Computed values

The (100) surface of Nb2Mo3 (space group C2/m) (19.4 Å film) was studied in DFT-r2SCAN, where its surface energy equals 3.09 J m-2.

Within DFT-PBE, AgCuSe₃Sn(010) surface (space group Cm) (t_film = 6.2 Å) (remark: doubtful: it includes the strain energy of another functional's geometry) is found to have a surface energy of 0.26 J m-2.